Relaxed structures from a DFT study of the reaction MoCp2Cl2* → Mo(cyclo[CCHCHCHCH])CpCl2* + H* on Mo(110) precovered with 11.4 O per nm²

They can include metastable forms and reference structures, such as a clean host or a free molecule. Learned potentials proposed many of the starting structures, and made any amorphous part.

A slab (Mo100O20), relaxed in rev-vdW-DF2 with the first 50 atoms held:
120
Lattice="13.6343 0 0 -4.5448 12.8545 0 0 0 27.5" pbc="T T F"
Mo 0 0 6
Mo 2.727 0 6
Mo 5.454 0 6
Mo 8.181 0 6
Mo 10.907 0 6
Mo -0.909 2.571 6
Mo 1.818 2.571 6
Mo 4.545 2.571 6
Mo 7.272 2.571 6
Mo 9.998 2.571 6
Mo -1.818 5.142 6
Mo 0.909 5.142 6
Mo 3.636 5.142 6
Mo 6.363 5.142 6
Mo 9.089 5.142 6
Mo -2.727 7.713 6
Mo 0 7.713 6
Mo 2.727 7.713 6
Mo 5.454 7.713 6
Mo 8.181 7.713 6
Mo -3.636 10.284 6
Mo -0.909 10.284 6
Mo 1.818 10.284 6
Mo 4.545 10.284 6
Mo 7.272 10.284 6
Mo 0.909 1.286 8.226
Mo 3.636 1.286 8.226
Mo 6.363 1.286 8.226
Mo 9.089 1.286 8.226
Mo 11.816 1.286 8.226
Mo 0 3.856 8.226
Mo 2.727 3.856 8.226
Mo 5.454 3.856 8.226
Mo 8.181 3.856 8.226
Mo 10.907 3.856 8.226
Mo -0.909 6.427 8.226
Mo 1.818 6.427 8.226
Mo 4.545 6.427 8.226
Mo 7.272 6.427 8.226
Mo 9.999 6.427 8.226
Mo -1.818 8.998 8.226
Mo 0.909 8.998 8.226
Mo 3.636 8.998 8.226
Mo 6.363 8.998 8.226
Mo 9.089 8.998 8.226
Mo -2.727 11.569 8.226
Mo 0 11.569 8.226
Mo 2.727 11.569 8.226
Mo 5.454 11.569 8.226
Mo 8.181 11.569 8.226
Mo -0.876 2.562 10.427
Mo 10.016 2.567 10.446
Mo 0.925 5.125 10.447
Mo 11.816 5.131 10.43
Mo -3.605 10.276 10.439
Mo 1.832 2.563 10.454
Mo 4.543 2.557 10.469
Mo 7.275 2.554 10.453
Mo 3.663 5.119 10.467
Mo 6.407 5.11 10.477
Mo 9.125 5.116 10.457
Mo -2.698 7.701 10.458
Mo 0.01 7.704 10.45
Mo 2.752 7.691 10.466
Mo 5.505 7.676 10.476
Mo 8.237 7.693 10.486
Mo -0.893 10.28 10.458
Mo 1.833 10.275 10.466
Mo 4.578 10.259 10.466
Mo 7.309 10.267 10.458
Mo -1.818 12.847 10.48
Mo 0.911 12.842 10.47
Mo 3.656 12.838 10.464
Mo 6.399 12.843 10.481
Mo -4.53 12.851 10.456
Mo 9.1 1.152 12.635
Mo 10.985 3.777 12.565
Mo -0.011 3.89 12.573
Mo -0.764 6.453 12.616
Mo 1.947 6.455 12.641
Mo -2.659 11.576 12.648
Mo 6.392 1.185 12.707
Mo 11.776 1.237 12.669
Mo 0.869 1.302 12.727
Mo 3.675 1.28 12.723
Mo 8.25 3.648 12.748
Mo 5.529 3.763 12.705
Mo 2.738 3.872 12.725
Mo 4.681 6.348 12.722
Mo 7.41 6.279 12.723
Mo 10.213 6.38 12.742
Mo 3.767 8.938 12.709
Mo 6.491 8.883 12.717
Mo 9.192 8.916 12.655
Mo -1.749 9.031 12.727
Mo 1.01 8.994 12.707
Mo 5.536 11.415 12.712
Mo 0.078 11.543 12.723
Mo 2.803 11.478 12.716
Mo 8.309 11.471 12.703
O 10.423 0.27 13.836
O 13.113 0.287 13.846
O 1.223 3.01 13.841
O 9.59 4.771 13.791
O 7.855 7.908 13.847
O 2.213 0.342 13.85
O 4.98 0.324 13.915
O 7.743 0.278 13.874
O 6.875 2.825 13.905
O 4.066 2.928 13.892
O 6.019 5.413 13.891
O 3.191 5.516 13.871
O -0.405 7.987 13.854
O 2.322 8.038 13.87
O 5.08 7.987 13.893
O 10.52 7.992 13.874
O 6.923 10.52 13.872
O 1.384 10.609 13.915
O 4.128 10.562 13.912
O -1.399 10.655 13.896
